DFT results

We ran PBEsol on SiO2 (P6222) (+3% uniaxial strain along [0001]) (remark: doubtful) and found that its hole conductivity effective mass (directional harmonic mean) is 2.232 m_e.
We ran WC on NiZnTi2O6 (R3) (remark: doubtful: it includes the strain energy of another functional's geometry) and found that its E_form is -2.3 eV per atom.